K2Mn3F12 [C222] by r2SCAN+U -> maximum local magnetic moment 3.36 μB, saturation magnetization 0.51 T, energy of the lowest non-ferromagnetic order relative to the ferromagnetic state 8 meV per magnetic atom
PdSb2F12 (palladium hexafluoroantimonate) [No. 148] by r2SCAN+rVV10 (remark: the magnetic order is undecided) -> maximum local magnetic moment 1.46 μB, saturation magnetization 0.00 T, energy of the lowest non-ferromagnetic order relative to the ferromagnetic state 0.0 meV per magnetic atom